{"formula": "4H-SiC", "sg": "P63mc", "case": "interstitial P, 4H polytype, charge +3, no free-carrier scattering, 1e20 defects/cm³, averaged over directions", "xc": "PBEsol (partly with r²SCAN force constants) + T-matrix and Boltzmann transport", "remark": "the same calculation in r2SCAN missed its lab check on dopants that give free carriers; the defect's scattering is probably a little low; from a small supercell, whose images affect the defect strongly; the force constants are rough", "lattice contribution to thermal conductivity at 300 K including boundary scattering with Lb = 20 nm [W/m-K]": 22.6, "lattice contribution to thermal conductivity at 300 K including boundary scattering with Lb = 100 nm [W/m-K]": 48.7, "lattice contribution to thermal conductivity at 300 K including boundary scattering with Lb = 1000 nm [W/m-K]": 109}